DFT results

When a freestanding (001)-oriented monoclinic HfO2 (P21/c) thin film with a thickness of 6 cation layers (1 O per face in a 26 Å² surface unit cell, each replaced with 2 F) is calculated with r²SCAN+rVV10 (remark: not checked against measurements; the k-mesh can miss a band edge), the χ (bulk CBM, two-surface average) is 3.13 eV.
When a freestanding (010)-oriented monoclinic Hf0.5Zr0.5O2 (P21/c) thin film with a thickness of 6 cation layers (alternating Hf and Zr planes, 2 HF adsorbed per 27 Å² cell on each surface) is calculated with HSE06 on r²SCAN+rVV10 geometries (remark: not checked against measurements; sensitive to the arrangement of H; the k-mesh can miss a band edge), the χ (bulk CBM, two-surface average) is 3.01 eV.
When a substrate-free ZrO2 film 10 cation layers thick, cut parallel to the (112) plane of the tetragonal P42/nmc crystal (indices based on a 3.6 × 3.6 × 5.2 Å unit cell, bare surfaces) is calculated with r²SCAN+rVV10 (remark: not checked against measurements; the k-mesh can miss a band edge), the χ (bulk CBM, two-surface average) is 2.46 eV.